formula, symmetry, theory, result
Sc₄ZrPd, P4/mmm, DFT-r2SCAN, T_N 223 K; T_MFA 327 K; asymptotic Curie temperature 232 K; spin wave (SW) bandwidth W_SW 333 meV
Bi₂MgFeO₆, R3, r2SCAN+U, average Bader volume of Bi 17.0 Å³; average Bader volume of Mg 4.7 Å³; average Bader volume of Fe 7.8 Å³; average Bader volume of O 13.2 Å³
Y₃Ni₂Si₃, Cmcm, DFT-r2SCAN, EFG tensor eigenvalue V_zz for Ni 2.58 ×10²¹ V/m²; asymmetry parameter of the electric field gradient at Ni 0.87; absolute value of the nuclear quadrupole coupling constant of nickel 10.1 MHz; highest NQR transition frequency for Ni 5.64 MHz
C₁₄H₁₅N₃O₅S₂, P1, r2SCAN+rVV10, calculated energy gap 2.12 eV